Within RPBE at r2SCAN's lattice, the La-H pair (La_Hf–H_i) in monoclinic HfO2 [P21/c, #14] (defect charge +1, C1 point symmetry) is found to have a hydrogen–oxygen bond distance in the defect center of 0.982 Å and a H···A distance (A = nearest acceptor faced by the defect H, here O) of 1.832 Å.

A H interstitial (H_i) in tetragonal SrTiO3 [I4/mcm, #140] (charge +1, C1 symmetry, nearly C2v) was studied in DFT (r2SCAN) (remark: the perfect host has unstable modes in r2SCAN), where its hydrogen–oxygen bond distance in the defect center equals 0.968 Å, its H···A distance (A = nearest acceptor faced by the defect H, here O) equals 2.031 Å and its net μ_spin equals 0 Bohr magnetons.